Simulation summary

ordered Zr₀.₅Ti₀.₅Pd₇ in P4/mmm, neutral missing Pd atom (site 3 of 5), 32-atom cell by r²SCAN => DOS within ~0.4 eV of EF 0.896 states/eV per atom
Y₂CoPtC in P4/mmm, Cu at the Co position, 1 in 6 by HSE06 => DOS within ~0.4 eV of EF 0.369 states/eV per atom
Zr2Pt3NiSi4 in P-4m2, neutral Si vacancy (site 2 of 3), 40-atom cell by r2SCAN+rVV10 => DOS within ~0.4 eV of EF 0.442 states/eV per atom
Ta₈In₂SnPbC₄ in Imm2 by r²SCAN => DOS within ~0.4 eV of EF 0.431 states/eV per atom, energy of mixing ΔE_mix (reference states: Ta₄InSnC₂ and Ta₄InPbC₂, both in space group P6̄m2) 1.955 meV per atom
Ti₂IrNiCu₂Al₂ in P4̄m2, neutral antisite Al on the Ir sublattice, 32-atom cell by AM05 => DOS within ~0.4 eV of EF 0.505 states/eV per atom
MgFeIr2 in Fm-3m by MS-PBEl => DOS within ~0.4 eV of EF 0.525 states/eV per atom, spin polarization near EF 60.05 %, highest spin moment of any atom 3.289 μ_B
L21 HfCo₂Ga, neutral antisite Hf on the Ga sublattice, 32-atom cell by HSE06 => DOS within ~0.4 eV of EF 0.466 states/eV per atom, spin polarization near EF -6.13 %, net magnetic moment of the simulation cell (spin only) 10.74 μ_B, highest spin moment of any atom 1.176 μ_B
AgAl₇ in P4/mmm by r2SCAN-L (remark: doubtful) => DOS within ~0.4 eV of EF 0.363 states/eV per atom